DFT results

[AM05] H2Cd2SO6 (C2/c), substitutional Ga on the Cd site (GaCd), substituted fraction x = 1/8 (remark: doubtful: it includes the strain energy of another functional's geometry): substitution energy = 0.62 eV